DFT results

Mo-Si glass (49 at.% Si, balance Mo) by DFT (r2SCAN) (remark: a learned potential made the glass) -> harmonic lattice specific heat C_V at 100 K 0.179 J/g·K, harmonic lattice specific heat C_V at 150 K 0.257 J/g·K, harmonic lattice specific heat C_V at 200 K 0.303 J/g·K, harmonic lattice specific heat C_V at 250 K 0.331 J/g·K, harmonic lattice specific heat C_V at 300 K 0.349 J/g·K, harmonic lattice specific heat C_V at 400 K 0.369 J/g·K
Si₀.₆₃₉N₀.₃₆₁:H glass (17 at.% H, ρ = 2.178 g/cm³) by r2SCAN+rVV10 (remark: a learned potential made the glass) -> harmonic lattice specific heat C_V at 500 K 1.01 J/g·K, harmonic lattice specific heat C_V at 600 K 1.07 J/g·K